formula, system, method, remark, thermodynamic threshold energy at 0 K [eV]
gas-phase ion-pair formation e⁻ + NiCl2(SMe2) → NiCl2⁻ + Me2S⁺ + e⁻, -, CCSD(T)//ωB97X-D3(BJ), not checked against measurements, 6.72
gas-phase dissociative ionization e⁻ + GaMe(OtBu) → GaMe⁺ + OtBu + 2 e⁻, -, CCSD(T)//ωB97X-D3(BJ), not checked against measurements, 10.35
gas-phase dissociative ionization e⁻ + Pd(NH2)(acac) → Pd(acac)⁺ + NH2 + 2 e⁻, acac: acetylacetonato, r2SCAN-D4//ωB97X-D3(BJ), not checked against measurements, 9.58
the gas-phase dissociative electron attachment e⁻ + Te(NEt2)(OH) → Te(OH) + NEt2⁻, -, B2GP-PLYP-D3(BJ)//ωB97X-D3(BJ), not checked against measurements, 1.33
gas-phase dissociative ionization e⁻ + CrCp(CO)(NO) → Cr(CO)(NO) + Cp⁺ + 2 e⁻, -, B2GP-PLYP-D3(BJ)//ωB97X-D3(BJ), not checked against measurements, 11.68
gas-phase dissociative ionization e⁻ + BMe2(tBu) → BMe2⁺ + tBu + 2 e⁻, -, r2SCAN-D4//ωB97X-D3(BJ), not checked against measurements, 9.64
gas-phase ion-pair formation e⁻ + Sn(hmds)(OH) → Sn(hmds)⁺ + OH⁻ + e⁻, hmds: bis(trimethylsilyl)amido, ωB97M-V//ωB97X-D3(BJ), not checked against measurements, 8.03
gas-phase dissociative ionization e⁻ + MgCp2(NH3) → MgCp2 + NH3⁺ + 2 e⁻, -, PBE0-D3(BJ)//ωB97X-D3(BJ), not checked against measurements, 10.37
gas-phase dissociative electron attachment e⁻ + MnCp(CO)(NCMe) → MnCp(NCMe)⁻ + CO, NCMe: acetonitrile, ωB97M-V//ωB97X-D3(BJ), not checked against measurements; a ground state's spin is unsure; spin-contaminated, 0.07
gas-phase ion-pair formation e⁻ + MgCp(SMe) → Mg(SMe)⁺ + Cp⁻ + e⁻, -, CCSD(T)//ωB97X-D3(BJ), not checked against measurements, 8.89
gas-phase dissociative ionization e⁻ + BMe2(OPh) → BMe2⁺ + OPh + 2 e⁻, -, CCSD(T)//ωB97X-D3(BJ), not checked against measurements, 11.21
the gas-phase dissociative ionization e⁻ + Ta(vinyl)Cl4 → Ta(vinyl)Cl3⁺ + Cl + 2 e⁻, -, CCSD(T)//ωB97X-D3(BJ), not checked against measurements, 10.57
the gas-phase dissociative electron attachment e⁻ + AlMe2(hmds) → AlMe(hmds) + CH3⁻, hmds: bis(trimethylsilyl)amido, PBE0-D3(BJ)//ωB97X-D3(BJ), not checked against measurements, 3.54
gas-phase ion-pair formation e⁻ + V(OH)(OEt)3 → V(OEt)3⁺ + OH⁻ + e⁻, -, PBE0-D3(BJ)//ωB97X-D3(BJ), not checked against measurements, 8.69
the gas-phase ion-pair formation e⁻ + W(CO)4(thf) → W(CO)4⁻ + THF⁺ + e⁻, thf: tetrahydrofuran, r2SCAN-D4//ωB97X-D3(BJ), not checked against measurements, 8.35
gas-phase ion-pair formation e⁻ + MnCp(CO)(SMe2) → Mn(CO)(SMe2)⁺ + Cp⁻ + e⁻, -, ωB97M-V//ωB97X-D3(BJ), not checked against measurements, 7.05
the gas-phase dissociative ionization e⁻ + InCl3(NHMe2) → InCl3⁺ + HNMe2 + 2 e⁻, -, CCSD(T)//ωB97X-D3(BJ), not checked against measurements, 12.67
gas-phase dissociative ionization e⁻ + P(SiMe3)Cl2 → PCl2⁺ + SiMe3 + 2 e⁻, -, r2SCAN-D4//ωB97X-D3(BJ), not checked against measurements, 11.36
Mn(CO)₄⁺ + SiH₃ + 2e⁻ channel in electron ionization of gas-phase Mn(SiH₃)(CO)₄, -, ωB97M-V//ωB97X-D3(BJ), not checked against measurements; far from the other functionals; a ground state's spin is unsure, 9.13
the gas-phase dissociative ionization e⁻ + NbF4(OtBu) → NbF4⁺ + OtBu + 2 e⁻, -, ωB97M-V//ωB97X-D3(BJ), not checked against measurements, 12.28
gas-phase ion-pair formation e⁻ + Co(EtCp)F → Co(EtCp)⁺ + F⁻ + e⁻, -, PBE0-D3(BJ)//ωB97X-D3(BJ), not checked against measurements, 8.53
gas-phase ion-pair formation e⁻ + MnCp(CO)(NH3) → MnCp(CO)⁻ + NH3⁺ + e⁻, -, PBE0-D3(BJ)//ωB97X-D3(BJ), not checked against measurements; a ground state's spin is unsure, 9.85
gas-phase dissociative ionization e⁻ + Si(nBu)Cl3 → SiCl3 + nBu⁺ (rearranged) + 2 e⁻, -, CCSD(T)//ωB97X-D3(BJ), not checked against measurements, 11.09
the gas-phase dissociative ionization e⁻ + P(iPr)3 → P(iPr)2⁺ + iPr + 2 e⁻, -, B2GP-PLYP-D3(BJ)//ωB97X-D3(BJ), not checked against measurements, 9.87
gas-phase dissociative ionization e⁻ + NbPhCl4 → NbPhCl3⁺ + Cl + 2 e⁻, -, PBE0-D3(BJ)//ωB97X-D3(BJ), not checked against measurements, 10.14
gas-phase ion-pair formation e⁻ + CoCp(vtms) → Co(vtms)⁺ (rearranged) + Cp⁻ + e⁻, vtms: vinyltrimethylsilane, PBE0-D3(BJ)//ωB97X-D3(BJ), not checked against measurements, 7.74
the gas-phase dissociative electron attachment e⁻ + TeH(OtBu) → Te(OtBu) + H⁻, -, r2SCAN-D4//ωB97X-D3(BJ), not checked against measurements, 1.85
gas-phase dissociative ionization e⁻ + Mg(NEt2)(OH) → Mg(OH)⁺ + NEt2 + 2 e⁻, -, CCSD(T)//ωB97X-D3(BJ), not checked against measurements, 10.48
gas-phase dissociative electron attachment e⁻ + V(NtBu)H3 → V(NtBu)H2 + H⁻, -, B2GP-PLYP-D3(BJ)//ωB97X-D3(BJ), not checked against measurements; the double hybrid and the other functionals disagree; spin-contaminated, 2.48
the gas-phase dissociative ionization e⁻ + Sc(OH)(OEt)2 → Sc(OH)(OEt) + OEt⁺ (rearranged) + 2 e⁻, -, CCSD(T)//ωB97X-D3(BJ), not checked against measurements, 11.37
gas-phase dissociative electron attachment e⁻ + Ni(allyl)2 → Ni(allyl) + allyl⁻, -, CCSD(T)//ωB97X-D3(BJ), not checked against measurements; some of this molecule's thresholds have a large triples correction, 3.40
gas-phase electron-impact dipolar dissociation of W(CO)₅(C5H5N) to W(CO)₅⁻ + C5H5N⁺ + e⁻, py: pyridine, ωB97M-V//ωB97X-D3(BJ), not checked against measurements, 8.65